zinc-blende ZnPo | r2SCAN | net magnetization: 0.00 μB/atom
BiCrO3 (C2/c) | r2SCAN | net magnetization: 0.00 μB/atom [experiment: saturation moment per atom = 0.01 μB (in a saturating field, approximate weak net moment of antiferromagnet, below 120 K)]
SrBe3O4 (P-62c) | r2SCAN | net magnetization: 0.00 μB/atom
Li2Sn2Se3 (C2/m) | r2SCAN | net magnetization: 0.00 μB/atom
Li2AuSn (F-43m) | r2SCAN | net magnetization: 0.00 μB/atom
BeYKF₆ (P2₁/m, no. 11) | r2SCAN | net magnetization: 0.00 μB/atom
IrBa₂Li (R3m, no. 160) | r2SCAN+rVV10 | net magnetization: 0.00 μB/atom
Ba3Rh2In2 (Pbcm) | r2SCAN+rVV10 | net magnetization: 0.00 μB/atom
Ga₄CdSb₄S (R3m, no. 160) | r2SCAN+rVV10 | net magnetization: 0.00 μB/atom
Cs₂TeO₄ (cesium tellurate) (Pnma, no. 62) | r2SCANh | net magnetization: 0.00 μB/atom
Fe₃Na₅Sb₂O₁₀ (P1, no. 1) | r2SCAN+U (remark: the magnetic order is undecided) | net magnetization: 0.20 μB/atom
BiCa₂O₄ (Pbam, no. 55) | r2SCAN | net magnetization: 0.00 μB/atom
Sr2Pt3 (Cmce) | r2SCAN | net magnetization: 0.00 μB/atom
Rb2LiTbCl6 (I4/m) | r2SCAN (remark: 4f moments left out) | net magnetization: 0.00 μB/atom
ZnInAsTe (R3m) | rev-vdW-DF2 | net magnetization: 0.00 μB/atom
Bi₃AlIn₂ (I4̄m2, no. 119) | r2SCAN+rVV10 | net magnetization: 0.00 μB/atom
MoLa₃O₆ (R3̄, no. 148) | r2SCAN+U (remark: the magnetic order is undecided) | net magnetization: 0.00 μB/atom
ordered AlSb₀.₁₂₅As₀.₈₇₅ (F4̄3m, no. 216) | r2SCAN+rVV10 | net magnetization: 0.00 μB/atom
ordered Bi₂Te₁.₅S₁.₅ (R3m, no. 160) | rev-vdW-DF2 | net magnetization: 0.00 μB/atom
tetragonal La2CoO4 (I4/mmm) | r2SCAN | net magnetization: 0.00 μB/atom
InZr₂Sc (P4/mmm, no. 123) | r2SCAN+rVV10 | net magnetization: 0.00 μB/atom
Al₃LiCs₂F₁₂ (R3̄m, no. 166) | r2SCAN | net magnetization: 0.00 μB/atom
rhombohedral LaGaO3 (R-3c) | HSE06 | net magnetization: 0.00 μB/atom
MgHgSe2 (I-42d) | r2SCANh | net magnetization: 0.00 μB/atom